Simulation summary

| Formula | Symmetry | Theory | Remark | Result |
|---|---|---|---|---|
| trigonal Cu3Sc2Zn | #164 | GGA-PBEsol | - | density of states within about 0.2 eV of the Fermi level 0.612 states/eV per atom; shear modulus (Hill average) 26.76 GPa; Young's modulus (Hill average) 74.01 GPa; elastic constant C11 139.9 GPa; elastic constant C12 106.6 GPa; elastic constant C13 68.74 GPa |
| rhombohedral Cd2Mg2SeTe3 | #160 | GGA-PBEsol | doubtful | mean electronic relative permittivity 6.888; mean lattice thermal conductivity at 300 K 4.429 W/(m K); lattice thermal conductivity across the c axis at 300 K 4.867 W/(m K); lattice thermal conductivity along the c axis at 300 K 3.552 W/(m K); mean lattice thermal conductivity at 300 K with a single isotope of each element 4.523 W/(m K); long-wavelength refractive index (mean over directions) 2.624 |